DFT results

With r²SCAN+rVV10, we obtain for a gain peak (mostly the antisymmetric S-H stretch of hydrogen-bonded SH2 bonded to Zn) in the infrared difference spectrum (after less before, reacting groups only, field normal to the surface, 20 cm-1 line width) of the step S-H* + MoO2Cl2 → S-MoO2Cl* + HCl on zincblende ZnS(110) surface with one H₂S adsorbed per surface Zn atom and 1/3 of the molecules dissociated to SH + H (1.2 nm² cell) (remark: the product may have lower forms) a harmonic wavenumber of 2323 cm-1.
Calculations on the reaction MoCp(CO)2(NO)* → Mo(CO)2(NO)* + (Cp)* on Mo(110) precovered with 11.4 O per nm² (1.75 nm² cell) with harmonic transition-state theory on RPBE//rev-vdW-DF2 (remark: the layer rearranges into a higher form than its reference, and a lower one may exist; the layer has a lower arrangement that the search missed; may be too fast, as any rise to the separated fragments isn't counted) yield a log10 of the forward rate constant in s⁻¹ (200 °C) of -23.9, a log10 of the forward rate constant in s⁻¹ (300 °C) of -17.4 and a log10 of the forward rate constant in s⁻¹ (400 °C) of -12.8.
With rev-vdW-DF2, we obtain for Ta in place of one W atom 1.2 Å below the Si-terminated tetragonal WSi2(112) surface a distance from Ta to the nearest W of 3.24 Å.
Calculations on Cr on the Al site in α-alumina (charge -1, 4 unpaired electrons, no free-carrier scattering, 1e20 defects/cm³, averaged over directions) with PBEsol (partly with r²SCAN force constants) + T-matrix and Boltzmann transport (remark: the same calculation in r2SCAN missed its lab check on dopants that give free carriers; the defect's scattering is probably a little low; leaves out scattering by the defect's spin or reorientation; sensitive to a small gap between the defect's levels) yield a reduction of the lattice thermal conductivity at 300 K of 20 % and an added thermal resistivity at 300 K of 7.0 m K/kW.